## F-Si(100) surface (2×1, 1 F on each dimer atom), etch step Cl2(g) → Cl (on a further Si and a further Si) + Cl (on the site's own Si), with the surface's Si-Si parted (the first reaction of Cl2 near the Si-Si back bond of (*Si)2SiF2; once the site has reacted with 1 F2), 1.18 nm² surface cell
r2SCAN+rVV10 results
change in the cell's outward dipole (at the transition state, from the surface before the step): -0.13 e Å
change in the cell's outward dipole (with the products adsorbed, from the surface before the step): -0.08 e Å

## bare α-quartz SiO2(0001), closed by siloxane bridges, etch step (*O)2SiF2 + HF(g) + H2O(g) → (*O)SiF3 + *OH + H2O(g) (HF breaking the Si-O back bond, with H2O as the proton's relay; once the site has reacted with 2 HF), 1.44 nm² cell
r2SCAN+rVV10 results
change in the cell's outward dipole (at the transition state, from the surface before the step): 0.00 e Å
change in the cell's outward dipole (after the step, with any gaseous product gone, from the surface before the step): 0.10 e Å